| compound | symmetry | case | theory | remark | result |
|---|---|---|---|---|---|
| indium gallium zinc oxide | P2/m, No. 10 | Va_Zn center, Ga and Zn ordered in rows, charge -1, spin 1/2, about Cs symmetry, nucleus: In with 6 O at 2.13 to 2.23 Å, 2.21 Å from the atom with the most spin, mean of 2 alike | HSE06 | this charge is never the stable one | indium-115 quadrupole coupling constant eQV_zz/h 191 MHz; asymmetry parameter of the electric-field-gradient (EFG) tensor 0.63; spin-up minus spin-down electron count in the atom's Voronoi cell -0.006 electrons; spin-up minus spin-down s occupation in the atom's PAW sphere -0.007 electrons; local p-channel spin population (PAW-sphere projection) -0.006 electrons; atomic d spin population ρ_d (PAW sphere) 0.004 electrons |
| bixbyite In2O3 | Ia-3 | vacancy of In next to a vacancy of O, charge 0, spin 1/2, on the In site with 6 O at a mean 2.19 Å, about C1 symmetry, nucleus: In with 6 O at 2.13 to 2.24 Å, 4.74 Å from the atom with the most spin | DD-PBE0 on HSE06 geometries | this charge is never the stable one | indium-115 quadrupole coupling constant eQV_zz/h -88.4 MHz; spin-up minus spin-down electron count in the atom's Voronoi cell 0.001 electrons |